{"compound": "Ta4CSb2P", "space_group": "P-3m1", "method": "HSE06 hybrid DFT", "lowest optical phonon at the zone centre (negative if imaginary) [cm⁻¹]": 58.73}
{"compound": "Si-III", "method": "GFN1-xTB (tight binding)", "lowest optical phonon at the zone centre (negative if imaginary) [cm⁻¹]": 140.5}
{"compound": "Pt3Au2", "space_group": "P-3m1", "system": "(11-20) biaxial strain, ε = +3%", "method": "DFT (PBEsol)", "lowest optical phonon at the zone centre (negative if imaginary) [cm⁻¹]": 15.90}
{"compound": "TlGaPAs", "space_group": "R3m", "system": "on the lattice of InGaPAs", "method": "r2SCAN meta-GGA", "lowest optical phonon at the zone centre (negative if imaginary) [cm⁻¹]": 28.34}